{"compound": "dolomite-type SrSn(BO3)2", "method": "r2SCAN with independent particles and HSE06's gap, at long wavelengths", "long-wave birefringence by independent particles": 0.065, "long-wave refractive index by independent particles": 1.70}
{"compound": "chalcopyrite MgSiAs2", "space_group": "No. 122", "method": "AMSET without the carriers' screening of phonons (r2SCAN's bands fitted to HSE06's, with spin-orbit coupling)", "share of polar phonons in the pure crystal's scattering of holes at 600 K [%]": 92, "ratio of the best axis's peak power factor with holes at 600 K by AMSET to the worst axis's at that doping": 1.2, "peak power factor with holes at 600 K by AMSET along the best axis [μW/(cm K²)]": 19.8, "conductivity with 10¹⁹ holes per cm³ at 600 K by AMSET [S/cm]": 63, "mobility with 10¹⁹ holes per cm³ at 600 K by AMSET [cm²/(V s)]": 39}
{"compound": "InSiO3", "space_group": "No. 162", "system": "temperature: 300", "method": "HSE06", "lattice thermal conductivity in its best direction at 300 K by the Boltzmann equation in HSE06 [W/(m K)]": 30.60, "mean lattice thermal conductivity with one isotope of each element at 300 K by the Boltzmann equation in HSE06 [W/(m K)]": 27.16, "share of the heat-carrying phonons' scattering that is by four-phonon collisions at 300 K by the Boltzmann equation in HSE06 [%]": 3.0, "free path beyond which half of the heat is carried at 300 K by the Boltzmann equation in HSE06 [nm]": 328.4, "lattice thermal conductivity along a at 300 K by the Boltzmann equation in HSE06 [W/(m K)]": 30.60, "lattice thermal conductivity along b at 300 K by the Boltzmann equation in HSE06 [W/(m K)]": 30.60}
{"compound": "Sc3AgS", "space_group": "No. 63", "method": "r²SCAN", "formation energy [eV per atom]": -0.95}
{"compound": "SrCa3Ni", "space_group": "Pnma", "method": "r²SCAN", "density [g/cm³]": 2.37, "energy above competing phases [meV/atom]": 67, "cohesive energy [eV/atom]": 2.53, "states at Fermi level [per eV per atom]": 0.52}
{"compound": "CuMg2V2O8", "space_group": "No. 14", "method": "HSE06", "calculated least direct gap [eV]": 3.78}
{"compound": "TiFePd6", "space_group": "No. 123", "method": "r2SCAN+rVV10", "density [g/cm³]": 10.67, "energy above competing phases [meV/atom]": 2, "cohesive energy [eV/atom]": 4.97, "states at Fermi level [per eV per atom]": 0.37}
{"compound": "LiCuGa2Te4", "space_group": "No. 82", "method": "r2SCAN+rVV10", "calculated band gap [eV]": 1.24}
{"compound": "Sr2Sn", "space_group": "No. 62", "method": "evGW0", "calculated band gap [eV]": 0.80}
{"compound": "high-BaSi2O5", "method": "G0W0 with spin-orbit coupling", "calculated band gap [eV]": 7.97}
{"compound": "Hf3PtN", "space_group": "No. 62", "system": "(120) slab", "method": "r²SCAN", "surface energy [J/m²]": 2.28}
{"compound": "YMoB4", "space_group": "No. 55", "system": "(010) slab", "method": "r²SCAN", "surface energy [J/m²]": 2.76}
{"compound": "MnCr3V4O16", "space_group": "No. 10", "method": "r2SCAN+U", "net magnetic moment [μB per atom]": 0.04}
{"compound": "Y7In3N2", "space_group": "No. 65", "method": "HSE06", "calculated band gap [eV]": 0.00}
{"compound": "Cu2CdGeTe2S2", "space_group": "No. 31", "method": "r²SCAN", "formation energy [eV per atom]": -0.34}
{"compound": "ZnSiAsP", "space_group": "No. 24", "method": "r²SCAN", "electron-phonon coupling λ with 0.1 electrons per atom in r2SCAN": 0.69, "logarithmic mean energy of the phonons that couple with 0.1 electrons per atom in r2SCAN [meV]": 15.7, "superconducting temperature by anisotropic theory with 0.1 electrons per atom in r2SCAN [K]": 5.4, "superconducting temperature with 0.1 electrons per atom in r2SCAN [K]": 5.3}